First-principles data

MgCd3S3Se (P3m1), neutral S vacancy (site 1 of 3), 32-atom cell, from the pure elements; BLYP (remark: doubtful: it includes the strain energy of another functional's geometry); defect formation energy 3.33 eV
KZnP (P63/mmc), (11-20) surface, 4.0 Å film; PBEsol+D3(BJ); electron affinity 1.49 eV
tetragonal AuAlSe2 (I-42d); DFT (PBEsol); cell volume per atom 23.8 Å³ per atom
orthorhombic cesium lead bromide (Cmcm), Cl at the Br position (ClBr) (4-fold site), 1 out of 18; DFT (PBEsol); substitution energy -0.23 eV
tetragonal Ti2Co (I4/mcm), neutral Ti vacancy (VTi), 24-atom host supercell; r2SCAN meta-GGA; DOS near EF (about ±0.4 eV) 1.163 states/eV per atom
orthorhombic V3WC4 (Fmm2); PET-OMat-S (machine-learned potential); K0 327 GPa
monoclinic MgCdSSe(010) slab (Cm), 10.4 Å thick film; HSE06 hybrid DFT; ionization potential 6.65 eV
monoclinic Cd2HgO3 (Cm), neutral Hg vacancy (VHg), 30-atom host supercell; TM (remark: doubtful: the moment doesn't fit the electron count, so bands are partly filled on this k-mesh); theoretical HOMO-LUMO gap 0.000 eV